First-principles data

Compound	Space group	measured	Method	Result
Br	No. 64	density = 4.1 g/cm³ (orthorhombic)	r2SCAN+D3	density ρ 4.24 g/cc; formation energy with respect to competing phases 0 meV per atom
F6 Ti1 V1	No. 14	-	r2SCAN+U	density ρ 3.13 g/cc; formation energy with respect to competing phases -8 meV per atom
CeRhSb	Pnma	-	PBE	density ρ 9.04 g/cc; formation energy with respect to competing phases -84 meV per atom; cohesive energy (E_coh) 5.23 eV/atom; density of states at the Fermi level 0.70 per eV per atom
Mg3 O6 Te1	No. 148	density = 4.45 g/cm³ (single crystal, X-ray density, X-ray diffraction)	PBE	density ρ 4.30 g/cc; formation energy with respect to competing phases -89 meV per atom; cohesive energy (E_coh) 4.66 eV/atom
Cl3 I4 Ta3	No. 205	-	rev-vdW-DF2	density ρ 6.65 g/cc
Ni1 Si1 Yb2	No. 160	-	PBE	density ρ 7.28 g/cc; formation energy with respect to competing phases 39 meV per atom; cohesive energy (E_coh) 3.65 eV/atom; density of states at the Fermi level 1.45 per eV per atom
I1 Ir1 Te1	No. 11	-	r2SCAN+D4	density ρ 8.75 g/cc; formation energy with respect to competing phases 38 meV per atom
Ca4 Ir3 Y3	No. 229	-	r2SCAN	density ρ 6.39 g/cc; formation energy with respect to competing phases 88 meV per atom; cohesive energy (E_coh) 4.68 eV/atom; density of states at the Fermi level 0.72 per eV per atom
Pt3 Rb2 Te4	No. 166	-	r2SCAN	density ρ 6.66 g/cc; formation energy with respect to competing phases 33 meV per atom; cohesive energy (E_coh) 3.77 eV/atom
Ta4W5Sn	R-3m	-	r2SCAN	density ρ 17.10 g/cc; cohesive energy (E_coh) 7.51 eV/atom; density of states at the Fermi level 0.34 per eV per atom
Gd1 Ge2 Pt1	No. 71	-	r2SCAN	density ρ 10.57 g/cc; cohesive energy (E_coh) 5.29 eV/atom; density of states at the Fermi level 0.27 per eV per atom
As1 Mg3 N1	No. 74	-	r2SCAN	density ρ 3.61 g/cc; formation energy with respect to competing phases -35 meV per atom; cohesive energy (E_coh) 3.45 eV/atom
Cs1 Lu5 Se8	No. 12	-	r2SCAN+rVV10	density ρ 6.89 g/cc; formation energy with respect to competing phases 4 meV per atom; cohesive energy (E_coh) 5.31 eV/atom
CaZn(CO3)2	R-3	density = 3.44 g/cm³ (minrecordite)	r2SCAN	density ρ 3.50 g/cc; formation energy with respect to competing phases 1 meV per atom; cohesive energy (E_coh) 5.59 eV/atom
Ba1 O6 Os2	No. 193	-	r2SCAN	density ρ 7.44 g/cc; formation energy with respect to competing phases 29 meV per atom; cohesive energy (E_coh) 5.59 eV/atom
Cr1 Rh6 V1	No. 187	-	r2SCAN	density ρ 11.12 g/cc; formation energy with respect to competing phases 12 meV per atom; cohesive energy (E_coh) 5.38 eV/atom; density of states at the Fermi level 0.78 per eV per atom
Ca2 N2 Sr1	No. 12	-	r2SCAN	density ρ 3.45 g/cc; formation energy with respect to competing phases 32 meV per atom; cohesive energy (E_coh) 3.94 eV/atom
Li2Ba2Ir2O9	P-3m1	-	r2SCAN	density ρ 6.81 g/cc; formation energy with respect to competing phases 61 meV per atom; cohesive energy (E_coh) 4.86 eV/atom
Be4 Mg1 Rh2	No. 139	-	PBE	density ρ 5.55 g/cc; formation energy with respect to competing phases 57 meV per atom; cohesive energy (E_coh) 4.37 eV/atom; density of states at the Fermi level 0.28 per eV per atom
Lu3CN	C2/m	-	HSE06	density ρ 10.37 g/cc; formation energy with respect to competing phases 36 meV per atom
Fr1 I4 Li1 Mg1	No. 125	-	r2SCAN	density ρ 3.87 g/cc; formation energy with respect to competing phases 15 meV per atom
Ce2 Fe8 Mn9	No. 166	-	r2SCAN	density ρ 7.12 g/cc; cohesive energy (E_coh) 3.79 eV/atom; density of states at the Fermi level 1.024 per eV per atom
I6 Rb2 Te1	No. 225	-	r2SCAN+rVV10	density ρ 4.54 g/cc; cohesive energy (E_coh) 2.31 eV/atom
Sb2 Si4 Ti3	No. 63	-	PBE	density ρ 5.48 g/cc; formation energy with respect to competing phases 24 meV per atom; cohesive energy (E_coh) 4.89 eV/atom; density of states at the Fermi level 0.36 per eV per atom
KLi2As	Pmmn	-	PBE	density ρ 2.23 g/cc; formation energy with respect to competing phases -8 meV per atom; cohesive energy (E_coh) 2.36 eV/atom
Be2 Eu3 Si4	No. 189	-	r2SCAN	density ρ 5.41 g/cc; formation energy with respect to competing phases -56 meV per atom; cohesive energy (E_coh) 4.21 eV/atom; density of states at the Fermi level 0.61 per eV per atom
Nb3In	Pm-3n	-	r2SCAN	density ρ 8.75 g/cc; formation energy with respect to competing phases 33 meV per atom; cohesive energy (E_coh) 5.48 eV/atom; density of states at the Fermi level 1.62 per eV per atom
Ti5P3	P63/mcm	density = 4.69 g/cm³ (crystal or theoretical maximum density)	r2SCAN	density ρ 4.77 g/cc; formation energy with respect to competing phases 33 meV per atom; cohesive energy (E_coh) 5.40 eV/atom; density of states at the Fermi level 0.87 per eV per atom
F13 Hf2 Rb2 Tl3	No. 12	-	PBE	density ρ 5.82 g/cc; formation energy with respect to competing phases 3 meV per atom; cohesive energy (E_coh) 4.80 eV/atom
delafossite PdCrO₂	-	-	r2SCAN+U	density ρ 7.03 g/cc; formation energy with respect to competing phases -18 meV per atom; density of states at the Fermi level 0.13 per eV per atom
Ce1 Si2	No. 63	Ce1 Si2 (I41/amd): density = 5.45 g/cm³ (X-ray density)	r2SCAN	density ρ 5.01 g/cc; formation energy with respect to competing phases 215 meV per atom; cohesive energy (E_coh) 4.90 eV/atom; density of states at the Fermi level 0.92 per eV per atom
Ga2 Gd3	No. 127	-	r2SCAN	density ρ 7.79 g/cc; formation energy with respect to competing phases 24 meV per atom; cohesive energy (E_coh) 4.11 eV/atom